With PBEsol on HSE06 geometries, we obtain for a vacancy–Ta defect pair (VO–TaHf) in ordered Hf$_{0.5}$Zr$_{0.5}$O$_{2}$ [Pc] (polar orthorhombic phase, Hf and Zr in alternate (001) planes, charge 0, spin 1/2, on the O site with 2 Hf and 2 Zr at a mean 2.19 Å, about C1 symmetry, nucleus: Zr with 6 O at 2.07 to 2.36 Å, 3.27 Å from the atom with the most spin) (remark: hardly checked against measurements for such a metal; the isotropic part is numerically unsure by about 3 MHz; the isotropic part lacks core polarization) an isotropic ⁹¹Zr hyperfine coupling a of 11.3 MHz.

With PBEsol on HSE06 geometries, we obtain for N on O's site next to Y on Zr's site in monoclinic ZrO2 [P21/c] (charge +1, spin 1/2, on the O site with 3 Zr at a mean 2.09 Å, about C1 symmetry, nucleus: Zr with 7 O at 2.07 to 2.32 Å, 3.19 Å from the atom with the most spin) (remark: the isotropic part is numerically unsure by about 3 MHz; the isotropic part lacks core polarization) an isotropic ⁹¹Zr hyperfine coupling a of -15.8 MHz.

With DFT-HSE06, we obtain for a Zr–Ba defect pair (ZrHf–BaHf) in baddeleyite-type HfO$_{2}$ (charge -1, spin 1/2, about C1 symmetry, nucleus: Zr with 7 O at 1.93 to 2.28 Å, part of the defect, 4.68 Å from the atom with the most spin) (remark: this charge is never the stable one; the isotropic part is numerically unsure by about 3 MHz; the isotropic part lacks core polarization) an isotropic ⁹¹Zr hyperfine coupling a of 0.14 MHz.